Simulation summary

formula & space group & theory & result \\
\hline
Ca$_2$Zr$_3$O$_8$ & C2/m & r²SCAN & average on-site IFC (Ca) 117 N/m; average on-site IFC (Zr) 379 N/m; average on-site IFC (O) 187 N/m \\
Ge4Se3S & P-1 & r²SCAN+rVV10 & average on-site IFC (Ge) 93 N/m; average on-site IFC (Se) 105 N/m; average on-site IFC (S) 105 N/m \\
CuBSe$_2$ & C2/m & r²SCAN & average on-site IFC (Cu) 93 N/m; average on-site IFC (B) 258 N/m; average on-site IFC (Se) 142 N/m \\
K$_4$CdP$_2$ & R$\bar{3}$m & r²SCAN+rVV10 & average on-site IFC (K) 27 N/m; average on-site IFC (Cd) 115 N/m; average on-site IFC (P) 84 N/m \\
Ca$_2$HfZrN$_4$ & P2/m & r²SCAN & average on-site IFC (Ca) 157 N/m; average on-site IFC (Hf) 269 N/m; average on-site IFC (Zr) 269 N/m; average on-site IFC (N) 182 N/m \\
MgNi$_4$O$_8$ & R$\bar{3}$m & r²SCAN+U & average on-site IFC (Mg) 158 N/m; average on-site IFC (Ni) 506 N/m; average on-site IFC (O) 258 N/m \\
AgMg$_2$AlS$_4$ & I$\bar{4}$2m & r²SCAN & average on-site IFC (Ag) 44 N/m; average on-site IFC (Mg) 110 N/m; average on-site IFC (Al) 210 N/m; average on-site IFC (S) 143 N/m \\
Gd3AlO6 & Cmc21 & r²SCAN & average on-site IFC (Gd) 232 N/m; average on-site IFC (Al) 433 N/m; average on-site IFC (O) 190 N/m \\
yttrium(III) fluoride & Cmcm & r²SCAN & average on-site IFC (Y) 241 N/m; average on-site IFC (F) 115 N/m \\
ZrP2S6 & P42/m & r²SCAN & average on-site IFC (Zr) 171 N/m; average on-site IFC (P) 383 N/m; average on-site IFC (S) 161 N/m \\
SnP$_2$S$_6$ & R3 & r²SCAN+rVV10 & average on-site IFC (Sn) 161 N/m; average on-site IFC (P) 369 N/m; average on-site IFC (S) 154 N/m \\
tungsten(VI) oxytetrafluoride & I4 & r²SCAN+rVV10 & average on-site IFC (W) 992 N/m; average on-site IFC (O) 356 N/m; average on-site IFC (F) 199 N/m \\
SrRu$_2$O$_6$ & P6$_3$/mcm & r²SCAN & average on-site IFC (Sr) 92 N/m; average on-site IFC (Ru) 537 N/m; average on-site IFC (O) 205 N/m \\
Ag6SbF12 & R-3 & r²SCAN & average on-site IFC (Ag) 81 N/m; average on-site IFC (Sb) 749 N/m; average on-site IFC (F) 99 N/m \\
α-bismuth octaborate & - & r²SCAN & average on-site IFC (Bi) 228 N/m; average on-site IFC (B) 630 N/m; average on-site IFC (O) 423 N/m \\
SrMo2O5(SeO3)2 & P-1 & r²SCAN+rVV10 & average on-site IFC (Sr) 109 N/m; average on-site IFC (Mo) 778 N/m; average on-site IFC (Se) 538 N/m; average on-site IFC (O) 257 N/m \\
RbK(BH4)2 & R-3m & r²SCAN & average on-site IFC (Rb) 31 N/m; average on-site IFC (K) 31 N/m; average on-site IFC (B) 485 N/m; average on-site IFC (H) 137 N/m \\
Ca2RhNbO6 & P21/c & r²SCAN & average on-site IFC (Ca) 117 N/m; average on-site IFC (Rh) 473 N/m; average on-site IFC (Nb) 454 N/m; average on-site IFC (O) 205 N/m \\
KLaSiSe4 & P21 & r²SCAN+rVV10 & average on-site IFC (K) 22 N/m; average on-site IFC (La) 106 N/m; average on-site IFC (Si) 258 N/m; average on-site IFC (Se) 113 N/m \\
Rb$_2$YPuO$_6$ & Fm$\bar{3}$m & r²SCAN & average on-site IFC (Rb) 58 N/m; average on-site IFC (Y) 182 N/m; average on-site IFC (Pu) 772 N/m; average on-site IFC (O) 140 N/m \\
Ba$_7$Sn(BO$_3$)$_6$ & R$\bar{3}$ & r²SCAN & average on-site IFC (Ba) 104 N/m; average on-site IFC (Sn) 410 N/m; average on-site IFC (B) 594 N/m; average on-site IFC (O) 284 N/m \\
In$_7$RhGeO$_8$ & F$\bar{4}$3m & r²SCAN & average on-site IFC (In) 174 N/m; average on-site IFC (Rh) 339 N/m; average on-site IFC (Ge) 509 N/m; average on-site IFC (O) 175 N/m \\
Hf2TlC & P63/mmc & r²SCAN & average on-site IFC (Hf) 241 N/m; average on-site IFC (Tl) 89 N/m; average on-site IFC (C) 234 N/m \\
Sr$_4$MgSi$_2$N$_6$ & Fddd & r²SCAN & average on-site IFC (Sr) 110 N/m; average on-site IFC (Mg) 154 N/m; average on-site IFC (Si) 528 N/m; average on-site IFC (N) 239 N/m \\
orthorhombic caesium lead bromide & - & r²SCAN+rVV10 & average on-site IFC (Cs) 21 N/m; average on-site IFC (Pb) 66 N/m; average on-site IFC (Br) 33 N/m \\
Na$_4$OI$_2$ & I4/mmm & r²SCAN & average on-site IFC (Na) 42 N/m; average on-site IFC (O) 98 N/m; average on-site IFC (I) 32 N/m \\
Zn$_3$FeCr$_8$S$_{16}$ & R3m & r²SCAN & average on-site IFC (Zn) 106 N/m; average on-site IFC (Fe) 130 N/m; average on-site IFC (Cr) 195 N/m; average on-site IFC (S) 158 N/m \\
(H$_3$O)(HF)$_3$F & P$\bar{1}$ & r²SCAN+rVV10 & average on-site IFC (O) 719 N/m; average on-site IFC (H) 201 N/m; average on-site IFC (F) 206 N/m \\
monopotassium phosphate & Fdd2 & r²SCAN & average on-site IFC (K) 39 N/m; average on-site IFC (H) 170 N/m; average on-site IFC (P) 1047 N/m; average on-site IFC (O) 388 N/m \\
CaAl$_2$As$_2$O$_7$ & R32 & r²SCAN & average on-site IFC (Ca) 92 N/m; average on-site IFC (Al) 468 N/m; average on-site IFC (As) 417 N/m; average on-site IFC (O) 264 N/m \\
AgGaSeS & I212121 & r²SCAN & average on-site IFC (Ag) 45 N/m; average on-site IFC (Ga) 162 N/m; average on-site IFC (Se) 137 N/m; average on-site IFC (S) 140 N/m \\
La$_5$Sn$_2$O$_{12}$ & C2/m & r²SCAN & average on-site IFC (La) 147 N/m; average on-site IFC (Sn) 359 N/m; average on-site IFC (O) 136 N/m \\